Calculated properties

Compound & Symmetry & System & Method & Remark & p-orbital spin population in the atom's PAW sphere [electrons] \\
\hline
α-quartz SiO$_{2}$ & P3$_{2}$21 & F$_{O}$–F$_{i}$ complex, charge -1, spin 1/2, about C1 symmetry, nucleus: O with 2 Si at 1.60 to 1.69 Å, 3.41 Å from the atom with the most spin & HSE06 & this charge is never the stable one & 0.009 \\
wurtzite ZnO & P6$_{3}$mc & V$_{Zn}$, charge -1, spin 1/2, about Cs symmetry, nucleus: O with 4 Zn at 1.96 to 1.99 Å, 3.01 Å from the atom with the most spin, mean of 2 alike & HSE06 & - & 0.028 \\